According to HSE, a neutral missing Sr atom in Sr4PtAg [P4/mmm] (24-atom cell) has an electronic DOS in a window of about ±0.4 eV centered on the Fermi energy of 0.428 states/eV per atom.